AlZnMg₆ in No. 187 | optPBE-vdW | DOS within ~0.4 eV of EF 0.380 states/eV per atom
(101)-oriented Bi₃Sr₄Ba₂O₂ surface in No. 139, 9.9 Å film | DFT-r2SCAN (remark: doubtful: it includes the strain energy of another functional's geometry) | specific surface energy 0.56 J/m2